First-principles data

α-Al2O3 (R-3c), vacancy of O, in its lowest form at each charge by r²SCAN (remark: not checked against measurements) → relaxation volume ΔV_rel of the +1 charge state, Fermi energy at the valence band edge 0.8 Å^3, charge-state +1 relaxation volume, Fermi level pinned to the conduction band edge 8.8 Å^3
monoclinic ZrO2 (P2_1/c, #14), Li_Zr, in its lowest form at each charge by DD-r2SCAN (remark: a doubtful state; the supercell may bias an open shell's anisotropy; not checked against measurements) → lowest principal value of the force dipole tensor at defect charge q = 0 (positive when it dilates the crystal) -3.1 eV, second-largest principal component of the elastic dipole tensor for charge state 0 (positive if the defect expands the lattice) 3.2 eV, largest principal value of the elastic dipole tensor in charge state 0 (positive for lattice expansion) 8.6 eV
adsorbed cyclo-CH(O)CH2CHCHCHCH2CH2CH on the (111) surface of copper by optB88-vdW//rev-vdW-DF2 (remark: the same calculation in rev-vdW-DF2 missed its lab check) → formation energy (gas-phase references: H2O, CH4, H2) 8.78 eV
aqueous-phase Si–C bond cleavage by H2O in Si(OH)F2-CH2SiH3 (SiC or SiCO cluster model), 3 further explicit waters, in pure water, associative path by DLPNO-CCSD(T)/CBS//B3LYP-D4 plus ωB97M-V/SMD solvation (remark: this method missed its lab check) → ΔG‡(25 °C, largest rise from reactants or any earlier minimum) 174.1 kJ/mol, lg(k/s⁻¹) per bond from Eyring theory in pure H2O at 25 °C -17.7
D513 Ni2Al3(11-20) / 3 O atoms per nm² / D513 Ni2Al3(11-20) junction, listed from the bottom up, close-packed rows parallel by r²SCAN (remark: this method missed its lab check; an idealized interface) → W_sep,min 3.32 J/m^2
a-InGaZnO4 (cooling rate 3 K/ps), O atom (neighbours Ga at 1.91 Å (which has 4 O), In at 2.20 Å (4 O), In at 2.22 Å (6 O), In at 2.25 Å (5 O); 2.92 Å from the defect) at an O vacancy holding two H (charge 0; as two H on metals; the missing O was bonded to 3 Ga; nearest metals Ga at 1.6 Å, Ga at 2.1 Å, Ga at 2.8 Å, Ga at 2.9 Å and Zn at 3.3 Å) by r²SCAN (remark: such values missed their lab check; a learned potential made the glass; includes a lasting rearrangement of the glass; the sign means little, as η is near 1) → C_Q(¹⁷O) 2.51 MHz, ηQ 0.99
gas-phase ion-pair formation e⁻ + MgMe2 → MgMe⁺ + CH3⁻ + e⁻ by B2GP-PLYP-D3(BJ)//ωB97X-D3(BJ) (remark: not checked against measurements) → thermochemical threshold Eth(0 K) 9.28 eV
amorphous oxide of In and Ga in the atomic ratio 1:1, O atom (bonded to 1 In and 2 Ga; 3.10 Å from the defect) at interstitial H (charge +1; as a hydroxyl; nearest metals In at 2.7 Å, Ga at 2.7 Å, In at 2.7 Å, Ga at 2.8 Å and In at 2.9 Å) by r²SCAN (remark: not checked against measurements; a learned potential made the glass; includes a lasting rearrangement of the glass; without the cell's charged background, about 0.2 eV higher per unit of positive charge; with the core hole its sign may differ) → initial-state O 1s core-level binding energy shift relative to the O average in the defect-free film -0.29 eV, O 1s binding energy shift in the initial-state approximation, relative to the same atom without the defect -0.34 eV
wurtzite-structured Al0.67Sc0.33N(0001) thin film with ruthenium (0001) top and bottom electrodes shorted together, 8 cation planes thick, ordered alloy with zigzag chains of the rarer cation, hcp Ru strained to fit the film, abrupt single-domain model by LDA on r2SCAN+rVV10 geometries (remark: the same calculation in HSE06 missed its lab check) → φBn at the interface where P points from the electrode into the film 1.12 eV, Schottky barrier for electrons ΦBn (P toward the contact) 1.41 eV, hole SBH at the interface on the tail side of the polarization vector 1.68 eV, Φp (P pointing toward the interface) 1.40 eV
methylated a-SiO2 (SiOCH model) with 2.8 Si-CH3 and 1.4 OH per nm², reaction [C4H12NSi]* + Ru(tmm)(CO)3 → [C4H12NSi]Ru(tmm)(CO)2* + CO (Ru(tmm)(CO)3 = tricarbonyl(trimethylenemethane)ruthenium) at a full inhibitor layer of bis(dimethylamino)dimethylsilane (bound by SiMe2(NMe2)2 + H* → SiC4H12N* + C2H7N; 0.7 per nm²), 1.45 nm² cell by optB88-vdW//r2SCAN+rVV10 (remark: not checked against measurements; one patch of a glass that a learned potential made; the slab may have a lower form) → ΔE_rxn (separated reactants → adsorbed products) 0.41 eV, reaction energy including product desorption, relative to the separated reactants 0.66 eV
a 3-atom In cluster on bare tetragonal W2N(001), of the β-Mo2N type, unreacted with the surface by r2SCAN+rVV10 (remark: this method missed its lab check; the program warned about an electronic state; the slab's magnetism may be an artefact; the surface is metastable, as it has a lower form) → energy of the heaped or upright form less the flat-lying form 0.89 eV
gaseous NbI3⁻, anion of: niobium triiodide by ωB97M-V//ωB97X-D3(BJ) → ground-state multiplicity 4
clean TiN(100), reaction [C6H13S]* + MoCl5 → Cl* + [C6H13S]MoCl4 at a full inhibitor layer of hexanethiol (bound by HexSH → C6H13S* + ½ H2; 5.6 per nm²), 1.78 nm² cell by r2SCAN+rVV10 (remark: not checked against measurements; a higher saddle may lie on the way; from a constrained structure, not a true saddle; the adsorbed precursor is ionized, so this holds only at about one per cell) → activation barrier from the adsorbed state 2.08 eV
H-terminated Si(111) (one H per surface Si atom), etch step (*Si)SiH2Cl → *SiCl + SiH2(g) (SiH2 leaving), 1.15 nm² cell by r2SCAN+rVV10 → d(Si–Cl) of the new bond in the product 2.09 Å
OH-terminated amorphous HfO2 (6.7 OH nm⁻²), reaction Ru(tmm)(CO)3 → Ru(tmm)(CO)2* + CO (Ru(tmm)(CO)3 = tricarbonyl(trimethylenemethane)ruthenium) at a full inhibitor layer of trimethoxy(propyl)silane (bound by Si(nPr)(OMe)3 + H* → SiC5H13O2* + CH4O; 2.5 per nm²), 1.19 nm² cell by optB88-vdW//r2SCAN+rVV10 (remark: not checked against measurements; from a constrained structure, not a true saddle; one patch of a glass that a learned potential made) → transition-state level, with the zero of energy at the separated reactants 4.40 eV, activation barrier from the adsorbed state 5.07 eV, transition-state destabilization by the inhibitor (positive if raised), inhibited minus uninhibited surface at their respective best sites 3.82 eV
amorphous Si3N4 with surface concentrations [F] = 4.3 nm⁻² and [NH] = 4.3 nm⁻², etch step (*N)SiF3 + HCl(g) → *NH + SiClF3(g) (HCl breaking the last Si-N back bond; once the site has reacted with 2 HF), at the Si that starts bonded to F at 1.57, F at 1.57, F at 1.58 and N at 1.68 Å, whose 1.68 Å bond breaks, 1.16 nm² cell by RPBE//r2SCAN+rVV10 (remark: not checked against measurements; one patch of a glass that a learned potential made; one site of one small amorphous model; the reference surface relaxed to a lower form; the surface is metastable, as it has a lower form) → ΔE_ads prior to reaction (< 0 when bound) 0.02 eV
gas-phase reaction Y(tBu)3 → Y(tBu)2 + tBu by a collision-limit estimate on ωB97M(2)//PBE0-D3(BJ) (remark: not checked against measurements) → upper-limit estimate of log10(k∞ / s⁻¹) at T = 200 °C -6.0, upper-limit estimate of log10(k∞ / s⁻¹) at T = 300 °C -1.4, upper-limit estimate of log10(k∞ / s⁻¹) at T = 400 °C 1.9
O + Fe system (two neutral atoms in free space), lowest electronic state found, the interaction energy over the bare nuclei's repulsion by scalar-relativistic r2SCAN (remark: not checked against measurements) → screening function φ(0.9 Å) 0.0104, screening function φ(1 Å) 0.00618, screening function φ(1.1 Å) 0.00312, screening function φ(1.2 Å) 0.000745, screening function φ(1.3 Å) -0.000859, screening function φ(1.4 Å) -0.00186
O3 adsorbed on Si0.5Ge0.5(100) terminated by OH at every dimer Si and H at every dimer Ge, on alternating sides of the row, coverage 0.82 per nm², intact by r2SCAN+rVV10 (remark: the gap nearly closes, so it's sensitive to the cell and method; one random arrangement of the alloy; at best metastable, as a reacted form is lower in r2SCAN+rVV10; a bond of the surface opens) → adsorbate-induced shift of the vacuum level 0.74 eV
gas-phase abstraction Ru(EtCp)2 + CH3 → Ru(cyclo[C(CHCH3)CHCHCHCH])(EtCp) + CH4 by PBE0-D3(BJ)//ωB97X-D3(BJ) (remark: the same calculation in ωB97M-V missed its lab check on transition metals' reaction enthalpies) → enthalpy of reaction at 298 K -65.8 kJ/mol
BiReO4 (Cmcm, #63), r2SCAN structure, axes a < c < b by LAK + Boltzmann transport with a constant mean free path (remark: the same calculation in r2SCAN missed its lab check; the mean Hall coefficient's sign depends on the scattering that is assumed; so anisotropic that a polycrystal's value can lie far from the mean; numerically unsure, as it hardly conducts in one direction) → weak-field ordinary Hall coefficient at 295 K with the magnetic field along the a axis -0.650 ×10⁻¹⁰ m³/C, ordinary low-field Hall coefficient RH for B ∥ b at 295 K (negative for electrons) -0.005 ×10⁻¹⁰ m³/C, RH (ordinary, B → 0, B ∥ c, T = 295 K, negative if electron-like) -1.02 ×10⁻¹⁰ m³/C, orientation-averaged normal Hall coefficient at 295 K (low field, negative for n-type conduction) -0.559 ×10⁻¹⁰ m³/C
4H-SiC, Ni_Si, 4H polytype, charge -1, spin 3/2, on the hexagonal site of Si, about C3v symmetry, nucleus: Ni with 4 C at 1.97 to 1.99 Å, part of the defect and with the most spin by DD-PBE0 on HSE06 geometries → Voronoi atomic spin population ρ 1.625 electrons
gas-phase reaction HfCl(NH2)2⁻ → HfCl(NH2)⁻ + NH2 by ωB97M-V//ωB97X-D3(BJ) (remark: not checked against measurements) → 0 K dissociation energy 4.27 eV
gaseous WCp, name: (cyclopentadienyl)tungsten by ωB97M-V//ωB97X-D3(BJ) (remark: not checked against measurements; a ground state's spin is unsure; a structure keeps a stray imaginary mode; the ion may have a lower form) → adiabatic ionisation potential (AIP) 6.20 eV
TiSi2 (Fddd), F on Si's site at the stacking fault on (001), with a shift of 1/4[110], axes b < a < c by r²SCAN (remark: not checked against measurements; a lower structure may be missing) → E_seg at the site nearest the fault plane, negative for binding -0.262 eV
corundum-type Ga2O3, B_i, in the growth that favours it most, with chemical potentials relative to the elements of -1.53 eV for B by r2SCAN with HSE06 band edges (remark: a lower state may be missing; not checked against measurements) → defect formation energy ΔHD,q (q = +3, EF = EV) -7.68 eV, defect formation energy ΔHD,q (q = +1, EF = EV) 1.04 eV, formation energy with the Fermi level at midgap -0.72 eV
amorphous mixed oxide of indium, gallium and zinc in the atomic proportions 3:1:1, In atom (bonded to 5 O; to 6 O without the defect; 2.42 Å from the defect) at an O vacancy (charge 0; the missing O was bonded to 2 In and 2 Zn; nearest metals In at 1.8 Å, Zn at 2.0 Å, Zn at 2.1 Å, In at 2.4 Å and Zn at 3.2 Å) by r²SCAN (remark: such values missed their lab check, which had only other elements; a learned potential made the glass) → ¹¹⁵In NQCC (C_Q) 296 MHz, ηQ 0.58
As + Ag system (two neutral atoms in free space), lowest electronic state found, head-on collision, by centre-of-mass energy by scalar-relativistic LDA (remark: not checked against measurements) → closest-approach distance at 1 eV 1.810 Å, closest-approach distance at 3 eV 1.725 Å, closest-approach distance at 10 eV 1.561 Å, closest-approach distance at 30 eV 1.357 Å, closest-approach distance at 100 eV 1.111 Å, closest-approach distance at 300 eV 0.884 Å
Ru (P63/mmc), Ca on Ru's site at the I2 stacking fault on (0001) by r²SCAN (remark: this method missed its lab check; the reference site may not be converged) → change in fault energy per 1% of sites, estimated for a dilute random solid solution -52.9 mJ/m²
amorphous mixed oxide of indium, gallium and zinc in the atomic proportions 5:1:3, O atom (bonded to 3 In and 1 Zn; 3.73 Å from the defect) at an O vacancy (charge +2; the missing O was bonded to 4 In; nearest metals In at 2.1 Å, In at 2.4 Å, In at 2.5 Å, In at 2.6 Å and Zn at 3.7 Å) by r²SCAN (remark: such values missed their lab check; a learned potential made the glass) → C_Q(¹⁷O) 2.96 MHz, ηQ 0.64
gas-phase ligand exchange Si(CH3)3(N(CH3)2) + Al(CH3)3 → Si(CH3)4 + Al(N(CH3)2)(CH3)2 by PW6B95-D3(BJ)//ωB97X-D3(BJ) (remark: not checked against measurements) → enthalpy of reaction at 298 K -43.4 kJ/mol
gaseous ReF3, name: rhenium trifluoride by B2GP-PLYP-D3(BJ)//ωB97X-D3(BJ) (remark: not checked against measurements) → VIE 9.02 eV, adiabatic ionisation potential (AIP) 8.94 eV, vertical electron affinity 0.94 eV, electron affinity (adiabatic) 1.88 eV, anion VDE 2.27 eV